Compound & System & Functional & Remark & Result \\
\hline
bilayer InSe (parallel, AbbA BccB → AbbA CaaC sliding) & stacking written from the bottom layer up, anion sites capitalized & rev-vdW-DF2 & not checked against measurements; sensitive to the choice of valence shells & Frenkel-Kontorova shear soliton energy 0.634 eV/nm; tensile domain-wall energy per unit length in the FK model 1.047 eV/nm; tensile domain-wall width w from the Frenkel-Kontorova (FK) model 5.59 nm \\
gas-phase dissociative electron attachment e⁻ + Hguan → (CH3)2NC(NH)NCH(CH3)2 + iPr⁻ & parent molecule: N,N'-diisopropyl-N'',N''-dimethylguanidine & B2GP-PLYP-D3(BJ)//ωB97X-D3(BJ) & not checked against measurements & thermochemical threshold at 0 K 3.67 eV \\
(101)-oriented α-cristobalite SiO2 with a single-silanol surface concentration of 4.9 × 10¹⁴ cm⁻² & surface O atom (bonded to Si, and to Al of the adsorbate; 0.4 Å below the adsorbate-free surface's top heavy atom) beside the adsorbed product of the step O-AlCl2* + H2O → O-AlCl(OH)* + HCl (earlier: AlCl3 monomer binds at O-H and loses Cl as HCl), θ = 0.61 nm⁻² & r²SCAN on r²SCAN+rVV10 geometries & the product may have lower forms & ground-state Bader charge of O -1.62 e; q_Bader(O) with the core hole (hole charge included) -0.88 e \\
one Cu adatom at the triangular-microfaceted B step of the Co(0001) surface & - & RPBE & the same calculation in r2SCAN+rVV10 missed its lab check on metal adatoms & adatom binding energy at the foot of the step, relative to the free atom (negative if bound) -2.941 eV \\